crystal, symmetry, system, functional, result
C₂H₉N₄O₄As, "Cc, no. 9", at 1 GPa, r²SCAN+D3(BJ)-ATM, atomic volume 9 Å^3/atom
Fe4CoSn2, R-3m, at 12 GPa, PBEsol+DMFT, largest local d moment surviving at long times in the paramagnet 2.119 Bohr magnetons; max. instantaneous d moment 2.470 Bohr magnetons
cubic Laves phase CaIr₂, -, -, LDA, DOS near EF (about ±0.2 eV) 0.928 states/eV per atom
Rb2PbCl4, C2/m, -, r²SCAN, directional harmonic mean hole mass ⟨1/mh*⟩⁻¹ 2.068 m₀